Calculated properties

Task: estimate the evGW0 result for orthorhombic Sr$_2$OCl$_2$ (Ibam).
Answer: calculated E$_g$ 6.08 eV

Task: estimate the r2SCANh result for orthorhombic Hf$_8$Sn$_7$GeO$_{32}$ (Fmmm).
Answer: calculated E$_g$ 3.89 eV

Q: What does r2SCAN meta-GGA give for Ba4Ag4Ge2Te9 (Pbam)?
A: The calculated E$_g$ is 0.47 eV.

Task: estimate the HSE06 hybrid DFT result for rhombohedral Ga$_3$O$_3$N (R$\bar{3}$m).
Answer: calculated E$_g$ 3.39 eV

Q: What does HSE06 hybrid DFT give for Ba3SnP3 (P21/c)?
A: The calculated E$_g$ is 1.37 eV.

Q: What does HSE06 hybrid DFT give for monoclinic AgAl$_3$As$_2$Te$_2$ (Pm)?
A: The calculated E$_g$ is 1.19 eV.

Task: estimate the GW (G0W0 from r2SCAN) result for rhombohedral MgZrO$_3$ (R3c) (start: r²SCAN).
Answer: calculated E$_g$ 7.21 eV

Task: estimate the HSE06 hybrid DFT result for Er2OS2 (P21/c) (remark: 4f levels left out).
Answer: calculated E$_g$ 3.64 eV

Q: What does HSEsol give for FeTi16Sn3O40 (P1)?
A: The calculated E$_g$ is 1.97 eV.

Task: estimate the r2SCAN meta-GGA result for tetragonal CaSmAlO$_4$ (I4mm) (remark: 4f levels left out).
Answer: calculated E$_g$ 3.79 eV

Task: estimate the GW (G0W0 from r2SCAN) result for tetragonal ZrO$_2$ (start: r²SCAN).
Answer: calculated E$_g$ 6.06 eV
When it is measured, the band gap is 5.8 eV (tetragonal).

Q: What does r2SCAN meta-GGA give for hexagonal ScHf (P$\bar{6}$m2)?
A: The calculated E$_g$ is 0.00 eV.